{"formula": "RbBC8(100)", "sg": "Ama2", "xc": "r2SCAN+rVV10", "surface energy γ [J m-2]": 0.36}
{"formula": "alpha-Ge3N4(2-1-12)", "xc": "r2SCAN", "surface energy γ [J m-2]": 2.20}
{"formula": "Zr3GeO8(100)", "sg": "I-42m", "xc": "r2SCAN", "surface energy γ [J m-2]": 1.57}
{"formula": "Cs3Au3Bi2(101)", "sg": "P21/m", "xc": "r2SCAN", "remark": "perhaps lowered by a distortion", "surface energy γ [J m-2]": 0.18}
{"formula": "Ba2Co3O6(O2)", "sg": "I-42m", "case": "(110) surface", "xc": "r2SCAN", "remark": "may be polar", "surface energy γ [J m-2]": 0.52}
{"formula": "Tl4In2Se5(11-22)", "sg": "P31m", "xc": "r2SCAN+rVV10", "surface energy γ [J m-2]": 0.38}
{"formula": "Hf2Ni9Ge(0001)", "sg": "R3m", "case": "spin-unpolarized", "xc": "r2SCAN", "surface energy γ [J m-2]": 2.00}
{"formula": "Ca3Sc2O6(10-10)", "sg": "R-3c", "xc": "r2SCAN", "surface energy γ [J m-2]": 1.17}
{"formula": "AlVN2(10-11)", "sg": "P63/mmc", "xc": "r2SCAN", "remark": "may be polar", "surface energy γ [J m-2]": 2.76}
{"formula": "BiInO3", "sg": "Cmc21", "case": "(130) surface", "xc": "r2SCAN", "surface energy γ [J m-2]": 0.63}
{"formula": "CuMgCdInSe4(210)", "sg": "Pc", "xc": "r2SCAN+rVV10", "surface energy γ [J m-2]": 0.52}
{"formula": "LiSiB6(021)", "sg": "Cmce", "xc": "r2SCAN", "remark": "may be polar", "surface energy γ [J m-2]": 2.52}
{"formula": "Cd3InCr8AsS15", "sg": "Pm", "case": "(001) surface", "xc": "r2SCAN", "remark": "may be polar", "surface energy γ [J m-2]": 0.82}
{"formula": "LiTi2Te4(11-26)", "sg": "R-3m", "xc": "r2SCAN+rVV10", "surface energy γ [J m-2]": 0.49}
{"formula": "CoCuBe(103)", "sg": "P4/mmm", "xc": "PBEsol", "surface energy γ [J m-2]": 2.32}
{"formula": "NaCaNdF6(10-10)", "sg": "P3", "xc": "r2SCAN", "remark": "may be polar", "surface energy γ [J m-2]": 0.80}